First-principles data

GdHBrCl (P-3m1)
functional: r²SCAN+rVV10 shifted to the HSE06 gap
photon energy at which the direct absorption coefficient reaches 1 μm⁻¹: 4.98 eV
calculated absorption threshold measured from the band-gap energy: 0.09 eV
photon energy at which the direct absorption coefficient reaches 10 μm⁻¹: 5.58 eV
coefficient of direct absorption for 589 nm light: 0.00 per μm
limiting efficiency of a 0.5-micrometre-thick solar cell based on the direct absorption spectrum: 0.0 %

ErLiS$_2$ (#166)
functional: r²SCAN shifted to the HSE06 gap
remark: 4f levels left out
photon energy at which the direct absorption coefficient reaches 1 μm⁻¹: 4.08 eV
calculated absorption threshold measured from the band-gap energy: 1.16 eV
photon energy at which the direct absorption coefficient reaches 10 μm⁻¹: 4.11 eV
coefficient of direct absorption for 589 nm light: 0.00 per μm
limiting efficiency of a 0.5-micrometre-thick solar cell based on the direct absorption spectrum: 0.0 %

PaRb$_2$F$_6$ (#136)
functional: r²SCAN shifted to the HSE06 gap
photon energy at which the direct absorption coefficient reaches 1 μm⁻¹: 4.96 eV
calculated absorption threshold measured from the band-gap energy: 2.03 eV
photon energy at which the direct absorption coefficient reaches 10 μm⁻¹: 5.20 eV
coefficient of direct absorption for 589 nm light: 0.00 per μm
limiting efficiency of a 0.5-micrometre-thick solar cell based on the direct absorption spectrum: 0.1 %

V$_4$Li$_3$NaO$_{12}$ (#5)
functional: r²SCAN shifted to the HSE06 gap
photon energy at which the direct absorption coefficient reaches 1 μm⁻¹: 4.74 eV
calculated absorption threshold measured from the band-gap energy: 0.09 eV
photon energy at which the direct absorption coefficient reaches 10 μm⁻¹: 4.84 eV
coefficient of direct absorption for 589 nm light: 0.00 per μm
limiting efficiency of a 0.5-micrometre-thick solar cell based on the direct absorption spectrum: 0.0 %

GaCuCOCl$_4$ (#2)
functional: r²SCAN+rVV10 shifted to the HSE06 gap
photon energy at which the direct absorption coefficient reaches 1 μm⁻¹: 5.16 eV
calculated absorption threshold measured from the band-gap energy: 0.05 eV
photon energy at which the direct absorption coefficient reaches 10 μm⁻¹: 5.38 eV
coefficient of direct absorption for 589 nm light: 0.00 per μm
limiting efficiency of a 0.5-micrometre-thick solar cell based on the direct absorption spectrum: 0.0 %

Mg14CoFeO16 (Pmmm)
functional: r²SCAN+U shifted to the HSE06 gap
photon energy at which the direct absorption coefficient reaches 1 μm⁻¹: 5.15 eV
calculated absorption threshold measured from the band-gap energy: 1.83 eV
photon energy at which the direct absorption coefficient reaches 10 μm⁻¹: 5.53 eV
coefficient of direct absorption for 589 nm light: 0.00 per μm
limiting efficiency of a 0.5-micrometre-thick solar cell based on the direct absorption spectrum: 0.0 %

nickel tetrachloroaluminate (NiAl$_2$Cl$_8$) (#15)
functional: r²SCAN+U+rVV10 shifted to the HSE06 gap
photon energy at which the direct absorption coefficient reaches 1 μm⁻¹: 4.43 eV
calculated absorption threshold measured from the band-gap energy: 0.09 eV
photon energy at which the direct absorption coefficient reaches 10 μm⁻¹: 4.65 eV
coefficient of direct absorption for 589 nm light: 0.00 per μm
limiting efficiency of a 0.5-micrometre-thick solar cell based on the direct absorption spectrum: 0.0 %

C$_{16}$H$_{10}$CrO$_6$S (#11)
functional: r²SCAN+rVV10 shifted to the HSE06 gap
photon energy at which the direct absorption coefficient reaches 1 μm⁻¹: 2.87 eV
calculated absorption threshold measured from the band-gap energy: 0.06 eV
photon energy at which the direct absorption coefficient reaches 10 μm⁻¹: 2.91 eV
coefficient of direct absorption for 589 nm light: 0.00 per μm
limiting efficiency of a 0.5-micrometre-thick solar cell based on the direct absorption spectrum: 5.5 %

Nb5O12F (Pmma)
functional: r²SCAN shifted to the HSE06 gap
photon energy at which the direct absorption coefficient reaches 1 μm⁻¹: 3.92 eV
calculated absorption threshold measured from the band-gap energy: 0.83 eV
photon energy at which the direct absorption coefficient reaches 10 μm⁻¹: 4.07 eV
coefficient of direct absorption for 589 nm light: 0.00 per μm
limiting efficiency of a 0.5-micrometre-thick solar cell based on the direct absorption spectrum: 0.1 %

C$_{10}$H$_{15}$NO$_2$ (#2)
functional: r²SCAN+rVV10 shifted to the HSE06 gap
photon energy at which the direct absorption coefficient reaches 1 μm⁻¹: 3.59 eV
calculated absorption threshold measured from the band-gap energy: 0.04 eV
photon energy at which the direct absorption coefficient reaches 10 μm⁻¹: 3.65 eV
coefficient of direct absorption for 589 nm light: 0.00 per μm
limiting efficiency of a 0.5-micrometre-thick solar cell based on the direct absorption spectrum: 0.9 %

Ba$_3$Ni$_6$V$_2$O$_{24}$As$_4$ (#1)
functional: r²SCAN+U shifted to the HSE06 gap
photon energy at which the direct absorption coefficient reaches 1 μm⁻¹: 4.56 eV
calculated absorption threshold measured from the band-gap energy: 0.01 eV
photon energy at which the direct absorption coefficient reaches 10 μm⁻¹: 4.74 eV
coefficient of direct absorption for 589 nm light: 0.00 per μm
limiting efficiency of a 0.5-micrometre-thick solar cell based on the direct absorption spectrum: 0.0 %

BiGa2CrO6 (C2/c)
functional: r²SCAN+U shifted to the HSE06 gap
photon energy at which the direct absorption coefficient reaches 1 μm⁻¹: 3.74 eV
calculated absorption threshold measured from the band-gap energy: 0.05 eV
photon energy at which the direct absorption coefficient reaches 10 μm⁻¹: 4.78 eV
coefficient of direct absorption for 589 nm light: 0.00 per μm
limiting efficiency of a 0.5-micrometre-thick solar cell based on the direct absorption spectrum: 0.4 %

TiZrLi$_4$O$_6$ (#5)
functional: r²SCAN shifted to the HSE06 gap
photon energy at which the direct absorption coefficient reaches 1 μm⁻¹: 5.30 eV
calculated absorption threshold measured from the band-gap energy: 0.25 eV
photon energy at which the direct absorption coefficient reaches 10 μm⁻¹: 5.47 eV
coefficient of direct absorption for 589 nm light: 0.00 per μm
limiting efficiency of a 0.5-micrometre-thick solar cell based on the direct absorption spectrum: 0.0 %

Mn$_5$SrCl$_{12}$ (#12)
functional: r²SCAN+U+rVV10 shifted to the HSE06 gap
photon energy at which the direct absorption coefficient reaches 1 μm⁻¹: 5.51 eV
calculated absorption threshold measured from the band-gap energy: 0.78 eV
photon energy at which the direct absorption coefficient reaches 10 μm⁻¹: 6.58 eV
coefficient of direct absorption for 589 nm light: 0.00 per μm
limiting efficiency of a 0.5-micrometre-thick solar cell based on the direct absorption spectrum: 0.0 %

2H-PbI2 (P-3m1)
functional: r²SCAN+rVV10 shifted to the HSE06 gap
photon energy at which the direct absorption coefficient reaches 1 μm⁻¹: 3.24 eV
calculated absorption threshold measured from the band-gap energy: 0.30 eV
photon energy at which the direct absorption coefficient reaches 10 μm⁻¹: 3.73 eV
coefficient of direct absorption for 589 nm light: 0.00 per μm
limiting efficiency of a 0.5-micrometre-thick solar cell based on the direct absorption spectrum: 3.1 %

Rb5K3H8 (R-3m)
functional: r²SCAN+rVV10 shifted to the HSE06 gap
photon energy at which the direct absorption coefficient reaches 1 μm⁻¹: 4.01 eV
calculated absorption threshold measured from the band-gap energy: 0.03 eV
photon energy at which the direct absorption coefficient reaches 10 μm⁻¹: 4.25 eV
coefficient of direct absorption for 589 nm light: 0.00 per μm
limiting efficiency of a 0.5-micrometre-thick solar cell based on the direct absorption spectrum: 0.0 %